Calculated properties

r2SCAN-D4//PBE0-D3(BJ) gives the gas-phase reaction POCl3 → POCl2 + Cl a reaction enthalpy for bond cleavage at 298 K of 348.4 kJ mol⁻¹.
ωB97M-V//PBE0-D3(BJ) gives the gas-phase reaction GaMe2(OAc) → GaMe2 + OAc (remark: not checked against measurements) a reaction enthalpy for bond cleavage at 298 K of 493.7 kJ mol⁻¹, a ΔG<sub>r</sub> at 298 K and 1 bar of 437 kJ mol⁻¹, a ΔG<sub>r</sub> at 500 K and 1 bar of 398 kJ mol⁻¹ and a ΔG<sub>r</sub> at 700 K and 1 bar of 360 kJ mol⁻¹.